Calculated properties

Q: What does BEEF-vdW on rev-vdW-DF2 geometries give for an ordered monolayer of the phosphonic acid C4H11O3P (R-PO(OH)2 → RPO3H* + H*, R = butyl, H* on a surface anion) on clean (10-10) facet of GaN (remark: this kind of calculation missed its lab check; at one density or more, protons moved, so the layer isn't quite the equation's product)?
A: The energetically most favorable coverage on a per-molecule basis (out of 2.43, 3.04 and 4.06) is 3.04 molecules/nm².

Task: estimate the PBE0-D3(BJ)/SMD//B3LYP-D4 result for the aqueous cleavage of the Si-N bond of Si(NHSiH3)F2-NHSiH3 (a cluster model of silicon nitride) by HO2⁻ (keeping its O-O bond) (3 further explicit waters, etchant at 1 mol/L, associative path) (remark: this method missed its lab check).
Answer: G_rel of the reactant complex (RC) at 25 °C, with the infinitely separated reactants set to zero 14.0 kJ/mol, relative Gibbs energy of TS1 (Si-O formation, 25 °C, separated reactants taken as zero) 28.4 kJ/mol, ΔG of the first intermediate (adduct) vs. separated reactants at 25 °C -23.3 kJ/mol, G_rel of intermediate 2 (adduct, 25 °C, reference: reactants at infinite separation) 5.0 kJ/mol, Gibbs energy ΔG of the Si–N bond-breaking transition state TS3 at 25 °C referenced to infinitely separated reactants 24.2 kJ/mol and G(product complex) − G(separated reactants) at 25 °C -47.8 kJ/mol